DFT results

- CH2CHCH2_ads → CH2CHCH_ads + H_ads on silicon-terminated CoSi2(111): rev-vdW-DF2 (remark: the barrier may be too low, as DFT didn't follow the whole path) length of the breaking C-H bond in the transition state 1.62 angstrom, rigid-slab imaginary frequency at the first-order saddle point, given as a positive number 755 1/cm, net Bader charge of the adsorbate at the transition state -0.84 e, ΔZPE‡ (forward) -0.15 eV
- low-density non-crystalline InGaZnO4 (mass density 5.53 g/cm³), O atom (bonded to 1 In and 2 Ga; 3.35 Å from the defect) at an O vacancy holding one H (charge -1; as H on metal; the missing O was bonded to 2 In and 1 Zn; nearest metals Zn at 1.7 Å, In at 1.7 Å, In at 2.3 Å, Zn at 3.2 Å and In at 3.3 Å): DFT-r2SCAN (remark: such values missed their lab check; a learned potential made the glass; metals trap two of the electrons, and in HSE06 such forms are almost never as stable as charge +1) oxygen-17 quadrupolar coupling C_Q 3.81 MHz, asymmetry parameter of the nuclear quadrupole interaction 0.23
- isolated slab with 5 metal-atom layers built from bulk P21/c ZrO2 in the (111) orientation, peroxide-type oxygen adsorption on both sides, 1 O per side per 49 Å² cell: one-shot HSE06 on r2SCAN+rVV10 orbitals and geometries (remark: this method missed its lab check; the k-mesh can miss a band edge) depth of the bulk valence band maximum below the average of the two surface vacuum levels 8.18 eV
- SiBr2I_ads → SiBrI_ads + Br_ads on silicon-terminated TaSi2(10-12): r2SCAN+rVV10//rev-vdW-DF2 (remark: the same calculation in rev-vdW-DF2 missed its lab check) ETS − EIS, with the adsorbed reactant as initial state 0.26 eV
- gaseous BH3(AsH3), name: (arsine)trihydridoboron: ωB97M-V without VV10//ωB97X-D3(BJ) magnitude of the dipole moment 3.88 D
- an isolated pair of neutral Mn and Sn atoms, lowest electronic state found, spin-unrestricted: scalar-relativistic LDA (remark: unlike r2SCAN's) net number of unpaired electrons at 1 Å 3, net number of unpaired electrons at 1.2 Å 1, net number of unpaired electrons at 1.4 Å 1, net number of unpaired electrons at 1.5 Å 3, net number of unpaired electrons at 1.6 Å 3
- a-Ga2O3, O atom (neighbours Ga at 1.87 Å (which has 4 O), Ga at 1.89 Å (4 O), Ga at 1.90 Å (5 O); 2.65 Å from the defect) at an O vacancy (charge 0; the missing O was bonded to 3 Ga; nearest metals Ga at 1.5 Å, Ga at 1.6 Å, Ga at 2.5 Å, Ga at 3.3 Å and Ga at 3.3 Å), spectral broadening 1 eV, measured ZnO peak used as the energy calibration standard: r2SCAN with a full core hole (remark: such values missed their lab check; a learned potential made the glass) O K-edge absorption threshold (taken at a cross-section of 0.25 Mb) 532.90 eV, normalized first moment of the O K-edge XAS spectrum over 528–548 eV 538.79 eV, O K-edge XANES peak energy (peak 1 of 4) 534.6 eV, hν at the 2nd of 4 O K-edge absorption maxima 539.4 eV, O K-edge absorption peak energy (3rd of 4 peaks) 541.8 eV, position of the 4th of 4 absorption peaks at the O K edge 546.2 eV
- gas-phase dissociation FeCp(SiH3)(CO) → FeCp(SiH3) + CO: ωB97M-V//ωB97X-D3(BJ) (remark: not checked against measurements) bond dissociation energy at 0 K 0.83 eV